Calculated properties

* BiReO4 (Cmcm): r2SCAN+rVV10 calculated bandgap 0.0 eV
* sodium lanthanum chromium oxide (NaLaCr2O8) (I-4, #82): r²SCAN calculated bandgap 2.6 eV
* BiOF (Cccm, #66): HSE06 calculated bandgap 4.5 eV [lab value: BiOF (matlockite (PbFCl) type, P4/nmm): band gap 3.6 eV]
* cesium cobalt oxide (Cs2Co2O5) (P6_3, #173): r²SCAN calculated bandgap 1.3 eV